Calculated properties

formula & space group & method & volume [Å³ per atom] \\
\hline
TiNbF8 & Cmmm & DFT-r2SCAN & 12.8 \\
AuInPb & P42/mmc & DFT-r2SCAN & 26.2 \\
BaCuTh2S5 & I4/mcm & DFT-r2SCAN & 23.0 \\
TbSbS3 & Cmc21 & DFT-r2SCAN & 23.6 \\